First-principles data

| Compound | Space group | System | experiment | Functional | Remark | Result |
|---|---|---|---|---|---|---|
| ZnTe | - | interstitial Mn (Mn_{i}) | - | DFT-HSE06 | a lower state may be missing; the guest may have taken a host atom's site; spin-orbit coupling matters here, and is left out; less sure for a partly filled d or f shell; this method missed its lab check | double donor level (+2/+1) above Ev 1.10 eV; double donor level (+2/+1) below Ec 1.22 eV; donor level (+1/0) above Ev 1.44 eV; donor level (+1/0) below Ec 0.88 eV |
| ZnO | - | vacancy-Ag pair (v_{Zn}–Ag_{Zn}), most stable geometry for each charge state | - | DFT-r2SCAN | not checked against measurements | double acceptor level (-1/-2) above Ev 0.72 eV; linear pressure coefficient of ε(-1/-2) − E_VBM 20 meV/GPa; pressure coefficient of the energy separation from the (-1/-2) level up to the CBM -10 meV/GPa |
| ordered Mg0.75Cd0.25Te | P-43m | Mg-site P (P_{Mg}), alloy with ordered site occupancies | - | DD-RSH-CAM | spin-orbit coupling matters here, and is left out | double acceptor level (-1/-2) above Ev 2.82 eV; double acceptor level (-1/-2) below Ec 0.54 eV |
| extra Au atom in organosilicate glass (SiCOH), CH2 bridge fraction 25% | - | average of the lowest-energy sites of the cells | - | r2SCAN+rVV10 on r2SCAN geometries | not checked against measurements; the glass is a bond-switching model | transition level (+1/-1) above Ev 2.31 eV |
| fluorite CaF2 | - | Ca-site Y (Y_{Ca}), total magnetic moment 0 μB for q = +1 and 1 μB for q = 0 | - | HISS | one charge is never the lowest (negative U); this method missed its lab check | donor level (+1/0) above Ev 9.89 eV; donor level (+1/0) below Ec 0.71 eV |
| ordered Mg0.5Zn0.5O | Pmc2_1 | Mg-site Ta (Ta_{Mg}), alloy with ordered site occupancies | - | DFT-HSE06 | spin-orbit coupling matters here, and is left out; less sure for a partly filled d or f shell; the host's gap may be too narrow | triple donor level (+3/+2) above Ev 3.13 eV; triple donor level (+3/+2) below Ec 0.74 eV |
| wurtzite GaN | P63mc | B on Ga's site next to Mn on Ga's site, in its lowest form at each charge | - | DFT-r2SCAN | not checked against measurements | donor level (+1/0) above Ev 0.81 eV; linear pressure coefficient of ε(+1/0) − E_VBM 8 meV/GPa; pressure coefficient of the energy separation from the (+1/0) level up to the CBM 28 meV/GPa |
| ordered Ga0.875Al0.125As | F-43m | Al-site K (K_{Al}), alloy with ordered site occupancies | - | DFT-HSE06 | spin-orbit coupling matters here, and is left out; a charge may not be stable | double acceptor level (-1/-2) above Ev 0.82 eV; double acceptor level (-1/-2) below Ec 0.66 eV |
| ferroelectric LiTaO3 | R3c | Nb on Ta's site | - | DFT-HSE06 | less sure for a partly filled d or f shell; the host's gap is unsure | acceptor level (0/-1) above Ev 4.86 eV; acceptor level (0/-1) below Ec 0.57 eV |
| rhombohedral AlLaO3 | R-3c | interstitial P (P_{i}) | - | DD-RSH-CAM | a lower state may be missing; r2SCAN misplaces the host's 4f levels; an unsure finite-size correction; the host's gap may be too wide; this method missed its lab check | transition level (+5/+3) above Ev 2.96 eV; transition level (+5/+3) below Ec 3.46 eV |
| ordered Hf0.5Zr0.5O2 | Pc | Hf-site Si (Si_{Hf}), total magnetic moment 1 μB for q = +1 and 0 μB for q = 0 | - | DFT-r2SCAN | it has rearranged away from the named sites; this method missed its lab check | donor level (+1/0) above Ev 0.37 eV; donor level (+1/0) below Ec 4.10 eV |
| ferroelectric LiNbO3 | R3c | Rh on Nb's site | - | G0W0 from r2SCAN + r2SCAN relaxation energies | less sure for a partly filled d or f shell; a lower state may be missing; the host's gap is unsure; not converged with the cell's size; not checked against measurements | triple acceptor level (-2/-3) above Ev 4.76 eV |
| sapphire (Al2O3) | - | interstitial Pt (Pt_{i}), total magnetic moment 1 μB for q = +3 and 0 μB for q = +2 | - | HISS | the same atoms are lower as another defect; this method missed its lab check | triple donor level (+3/+2) above Ev 3.36 eV; triple donor level (+3/+2) below Ec 6.08 eV |
| P_Cl defect in a free-standing BiOCl monolayer | - | - | - | r2SCAN+rVV10 + spin-orbit coupling | the same atoms are lower as another defect; one charge is never the lowest in HSE06 (negative U); such values missed their lab check | acceptor level (0/-1) above Ev 1.63 eV; acceptor level (0/-1) below Ec 1.21 eV; vacuum-aligned ε(0/-1) -6.10 eV |
| bixbyite Sc2O3 | - | O-site B (B_{O}) | - | DD-RSH-CAM | the host's gap may be too wide | transition level (+2/0) above Ev 5.24 eV; transition level (+2/0) below Ec 2.04 eV |
| monoclinic HfO2 | P21/c | S on O's site next to S on O's site, in its lowest form at each charge | - | DD-r2SCAN | not checked against measurements | acceptor level (0/-1) above Ev 6.04 eV; linear pressure coefficient of ε(0/-1) − E_VBM 32 meV/GPa; pressure coefficient of the energy separation from the (0/-1) level up to the CBM -24 meV/GPa |
| ordered Mg0.25Zn0.75Se | P-43m | Zn-site Zr (Zr_{Zn}), alloy with ordered site occupancies | - | G0W0 from r2SCAN + r2SCAN relaxation energies | less sure for a partly filled d or f shell; the host's gap may be too narrow; not converged with the cell's size; not checked against measurements | double donor level (+2/+1) above Ev 1.79 eV |
| GaAs | - | H-As pair (H_{i}–As_{Ga}), spin-polarized, total moment 0 μB at charge state +1 and 1 μB at charge state 0, not the lowest-energy structure but a metastable one at charge state +1 | - | DFT-r2SCAN | one charge is never the lowest (negative U); this method missed its lab check | donor level (+1/0) above Ev 0.40 eV; donor level (+1/0) below Ec 0.56 eV |
| In atom dissolved interstitially in amorphous La2Si2O7 | - | average of the lowest-energy sites of the cells | - | DD-PBE0 on r2SCAN geometries | not checked against measurements; a learned potential made the glass | transition level (+3/+1) above Ev 3.69 eV; donor level (+1/0) above Ev 5.47 eV |
| rutile GeO2 | P42/mnm | Cr on Ge's site, in its lowest form at each charge | - | DFT-r2SCAN | one charge would lose its carrier to a band; not checked against measurements | donor level (+1/0) above Ev -0.01 eV; linear pressure coefficient of ε(+1/0) − E_VBM 2 meV/GPa; pressure coefficient of the energy separation from the (+1/0) level up to the CBM 49 meV/GPa |
| ordered In0.5Al0.5P | P-4m2 | P-site F (F_{P}) | - | G0W0 from r2SCAN + r2SCAN relaxation energies | a charge may not be stable; not converged with the cell's size; not checked against measurements | double acceptor level (-1/-2) above Ev 2.32 eV |
| BiSbTe3 | P2/m | Bi-site Pd (Pd_{Bi}), alloy with ordered site occupancies | - | DD-RSH-CAM | an unsure finite-size correction; spin-orbit coupling matters here, and is left out; less sure for a partly filled d or f shell; a charge may not be stable; this method missed its lab check | double acceptor level (-1/-2) above Ev 0.30 eV; double acceptor level (-1/-2) below Ec 0.17 eV; triple acceptor level (-2/-3) above Ev 0.34 eV; triple acceptor level (-2/-3) below Ec 0.13 eV |
| rhombohedral TiBaO3 | - | Ba-site Mn (Mn_{Ba}) | - | r2SCAN with HSE06 band edges | less sure for a partly filled d or f shell; the host's gap is unsure; this method missed its lab check | transition level (+4/+1) above Ev 0.93 eV; transition level (+4/+1) below Ec 3.03 eV |
| C | Fd-3m | substitutional vanadium, total magnetic moment 0 μB for q = +1 and 1 μB for q = 0 | - | DD-r2SCAN | - | donor level (+1/0) above Ev 1.39 eV; donor level (+1/0) below Ec 4.20 eV |
| AlN | - | Al-site Cr (Cr_{Al}), total magnetic moment 3 μB for q = 0 and 4 μB for q = -1 | - | DFT-HSE06 | - | acceptor level (0/-1) above Ev 3.59 eV; acceptor level (0/-1) below Ec 2.00 eV |
| CH-for-Se substitution in a free-standing octahedral (1T) SnSe2 monolayer | - | - | - | dielectric-dependent range-separated hybrid r2SCAN | the defect holds the carrier little better than the perfect sheet does; such values missed their lab check | double donor level (+2/+1) above Ev 0.17 eV; double donor level (+2/+1) below Ec 2.19 eV; vacuum-aligned ε(+2/+1) -6.87 eV |
| zinc-blende ZnS | - | Zn-site Li (Li_{Zn}) | ZnS (phase not stated): defect level above the valence band 150 meV (for Li, acceptor) | HSE06 + a hydrogenic model with r2SCAN's band mass | a lower state may be missing; the host's gap may be too narrow; not checked against measurements | acceptor level (0/-1) above Ev 0.17 eV; acceptor level (0/-1) below Ec 3.21 eV |
| ordered Ga0.5Al0.5Sb | P-4m2 | Ga-site Sr (Sr_{Ga}), alloy with ordered site occupancies | - | DFT-HSE06 | spin-orbit coupling matters here, and is left out; may be too deep; not checked against measurements | acceptor level (0/-1) above Ev 0.19 eV; acceptor level (0/-1) below Ec 0.90 eV |
| Ge | - | P-Bi pair (P_{Ge}–Bi_{Ge}), total magnetic moment 0 μB for q = +2 and 1 μB for q = +1 | - | DD-r2SCAN | one charge is never the lowest (negative U); the pair isn't bound at some charges | double donor level (+2/+1) above Ev 0.23 eV; double donor level (+2/+1) below Ec 0.48 eV |
| Nb on W's site beside C on Se's site in free-standing monolayer 2H-WSe2 | - | - | - | r2SCAN+rVV10 | such values missed their lab check | double acceptor level (-1/-2) above Ev 2.03 eV; double acceptor level (-1/-2) below Ec -0.33 eV; vacuum-aligned ε(-1/-2) -3.31 eV |
| Si | - | In-Au pair (In_{Si}–Au_{Si}), most stable geometry for each charge state | - | DD-r2SCAN | the spin is unsure | donor level (+1/0) above Ev 0.21 eV; linear pressure coefficient of ε(+1/0) − E_VBM 2 meV/GPa; pressure coefficient of the energy separation from the (+1/0) level up to the CBM -19 meV/GPa |
| ordered In0.25Al0.75P | P-43m | interstitial H (H_{i}), alloy with ordered site occupancies | - | DFT-HSE06 | a lower state may be missing; the host's gap may be too narrow | transition level (+1/-1) above Ev 1.35 eV; transition level (+1/-1) below Ec 1.06 eV |